Simulation summary

H-Si(111) surface, reaction SnCl4(g) + H* → SnCl3* + HCl(g) (exchange with a surface group; the two bonds swap partners) at a surface Si atom, A_cell = 1.15 nm² by transition-state theory on HSE06-D3(BJ)//r2SCAN+rVV10 with a ωB97M-V cluster correction (remark: not checked against measurements; other bonds change too) → log10 of the gas-surface reaction rate per available site (s⁻¹) at a reactant partial pressure of 1 Torr and 400 °C -10.1, log10 of the gas-surface reaction rate per available site (s⁻¹) at a reactant partial pressure of 1 Torr and 600 °C -7.3, log10 of the gas-surface reaction rate per available site (s⁻¹) at a reactant partial pressure of 1 Torr and 800 °C -5.5, log10 of the gas-surface reaction rate per available site (s⁻¹) at a reactant partial pressure of 1 Torr and 1000 °C -4.2, log10(k/s⁻¹) from the adsorbed state at 400 °C -1.9, log10(k/s⁻¹) from the adsorbed state at 600 °C 1.5
Ge(001)-2x1:Cl, reaction SiCl2(g) + Cl* → SiCl3* (insertion in a surface bond) at a surface Ge atom, in-plane supercell area 2.56 nm² by transition-state theory on RPBE//r2SCAN+rVV10 (remark: not checked against measurements) → log10 of the rate in s⁻¹ per unoccupied site for gas-phase reactant at 1 Torr crossing the barrier at 300 °C -5.3, log10 of the rate in s⁻¹ per unoccupied site for gas-phase reactant at 1 Torr crossing the barrier at 400 °C -4.3, log10 of the rate in s⁻¹ per unoccupied site for gas-phase reactant at 1 Torr crossing the barrier at 500 °C -3.6
OH-functionalized amorphous SiO2 at 4.1 OH/nm², etch step (*O)2SiF2 + HCOOH(g) → (*O)SiF2(OCHO) + *OH (HCOOH breaking the Si-O back bond; once the site has reacted with 1 HF), Si site with initial bond lengths Si-F 1.57, 1.58 Å and Si-O 1.60, 1.61 Å, breaking the 1.61 Å bond, 1.45 nm² cell by transition-state theory on RPBE//r2SCAN+rVV10 (remark: r2SCAN+rVV10 missed its lab check on barriers; one patch of a glass that a learned potential made; one site of one small amorphous model; the surface is metastable, as it has a lower form) → log10 of the forward rate per vacant site (s⁻¹) from the gas at a reactant partial pressure of 1 Torr and 25 °C -13.7, log10 of the forward rate per vacant site (s⁻¹) from the gas at a reactant partial pressure of 1 Torr and 250 °C -7.5, log10 of the forward rate per vacant site (s⁻¹) from the gas at a reactant partial pressure of 1 Torr and 600 °C -4.0, log10(k/s⁻¹) for barrier crossing from the adsorbed state at 25 °C -4.9, log10(k/s⁻¹) for barrier crossing from the adsorbed state at 250 °C 2.4
hydrogen-passivated (2×1) reconstruction of the silicon (001) surface, outside the reaction site, reaction SnH4(g) → SnH3* + H* (dissociative adsorption) at the two atoms of one dimer (bare Ge and bare Ge), in-plane supercell area 2.36 nm² by transition-state theory on RPBE//r2SCAN+rVV10 (remark: r2SCAN+rVV10 missed its lab check on barriers) → log10 of the rate in s⁻¹ per unoccupied site for gas-phase reactant at 1 Torr crossing the barrier at 400 °C 0.5, log10 of the rate in s⁻¹ per unoccupied site for gas-phase reactant at 1 Torr crossing the barrier at 600 °C 1.0, log10 of the rate in s⁻¹ per unoccupied site for gas-phase reactant at 1 Torr crossing the barrier at 800 °C 1.3, log10 of the rate in s⁻¹ per unoccupied site for gas-phase reactant at 1 Torr crossing the barrier at 1000 °C 1.6